Crystal  Theory  Remark  log10 of the reverse rate coefficient in s⁻¹ per surface site at 300 °C, for unit coverages of the reacting species
splitting of Ru(CH₂CHCHCH₂)(CO)₂* into co-products Ru(CO)₂* and CH₂CHCHCH₂* on the (0001) face of ruthenium  harmonic transition-state theory on r2SCAN+rVV10//rev-vdW-DF2  the same calculation in rev-vdW-DF2 missed its lab check on barriers; a ligand is bound by another atom than usual; the saddle has no imaginary mode on a rigid slab  6.9